cubic Na3Bi by r2SCAN+rVV10 -> mean Bader charge on sodium atoms 0.77 e, mean Bader charge on bismuth atoms -2.31 e